With DFT-PBEsol, we obtain for the hexagonal Ge2Ni6P (10-10) surface (P-62m) (15.9 Å thin film) a work function of 4.9 eV. Calculations on the (100) surface of TiPtSi2 (Pmn21) (8.0 Å film) with DFT-PBEsol yield a surface energy of 1.3 J/m². Calculations on a 2D sheet of rhombohedral aluminum antimonide (R-3m) (1L) with r2SCAN+D4 yield a density of states within about 0.2 eV of the Fermi level of 0.439 states/eV per atom. With DFT-PBE, we obtain for Ge substituting for As (next to 2 Al and 2 Ga) in orthorhombic AlAs3Ga2 (Imm2) (site fraction 1/15) (remark: doubtful) a substitution energy of 1.5 eV.